Simulation summary

crystal & space group & theory & remark & formation energy [eV/atom] \\
\hline
Sc6Sn2S & P-3m1 & SCAN & doubtful: it includes the strain energy of another functional's geometry & -0.84 \\